DFT results

* Zr6Ta2WTc7C8 in Pmm2: r2SCAN G-modulus 154.5 GPa, E 389 GPa
* Bi2IrO5 in P21/c: r2SCAN+rVV10 net spin moment 0.00 μB per atom
* VAs2O6 in P-31m, start: HSE06: G0W0 from HSE06 G₀W₀(HSE06) fundamental gap 2.99 eV, smallest same-spin direct gap from G0W0 on top of HSE06 3.04 eV, splitting between majority- and minority-spin conduction band edges in HSE06-based G0W0 0.00 eV, VBM exchange splitting ΔEex (G₀W₀/HSE06) 0.00 eV
* Ru4C in Cmmm: r2SCAN net spin moment 0.00 μB per atom